{"compound": "a-InGaZnO4 (cooling rate 270 K/ps)", "system": "Ga atom (neighbours O at 1.79, 1.85 and 1.88 Å; H at 1.58 Å; nearest metal Zn at 2.93 Å; 1.58 Å from the defect) at an O vacancy holding one H (charge -1; as H on metal; the missing O was bonded to 2 In and 2 Ga; nearest metals Ga at 2.1 Å, In at 2.4 Å, Ga at 2.4 Å, In at 2.8 Å and In at 3.2 Å)", "method": "LAK on r2SCAN geometries", "remark": "such values missed their lab check; a learned potential made the glass; it may ionize in a larger cell; metals trap two of the electrons, and in HSE06 such forms are almost never as stable as charge +1; includes a lasting rearrangement of the glass; the sign means little, as η is near 1", "C_Q(⁷¹Ga) [MHz]": 23.1, "quadrupolar asymmetry parameter η_Q": 0.98}